According to rSCAN, ordered GaTe0.375Se0.375S0.25 (space group #6) has a mean electron mass of 0.19 electron masses.
According to rSCAN, Sr3WO6 (space group R-3) has a mean electron mass of 1.38 electron masses.
According to vdW-DF2, a sheet of SnO2 (+1% uniaxial strain in its plane, at right angles to a shortest lattice vector) has a mean electron mass of 0.35 electron masses.
At the GGA-PBEsol level, ordered Ge0.5Si0.5O2 (space group #5) (biaxially strained by +2.4% in the (001) plane) shows a mean electron mass of 0.58 electron masses.
At the AM05 level, AuBr (space group #141) (under 6 GPa pressure) shows a mean electron mass of 0.08 electron masses.
According to GGA-PBE, ordered PbZr0.5Ti0.5O3 (space group #38) (under uniaxial strain of +2% in the [010] direction, other dimensions fixed) (remark: doubtful) has a mean electron mass of 1.17 electron masses.
According to GFN1-xTB (tight binding), ordered W0.5Mo0.5S0.5Se1.5 (space group #156) ([1-100]–[11-20] shear strain: +3%) (remark: doubtful) has a mean electron mass of 0.90 electron masses.
At the DFT-LDA level, In6TeSe2S3 (space group #8) (under uniaxial strain of -3.6% in the [100] direction, other dimensions fixed) shows a mean electron mass of 0.08 electron masses.